NaScW<sub>2</sub>O<sub>8</sub> (P2/c, #13) was studied in r²SCAN, where its spin-orbit-corrected cohesive energy E<sub>coh</sub> equals 6.26 eV per atom.
MnCo<sub>3</sub>As<sub>4</sub> (P2/m, #10) was studied in r²SCAN, where its magnetization equals 0.57 T and its spin polarization of the density of states at the Fermi level equals 17 %.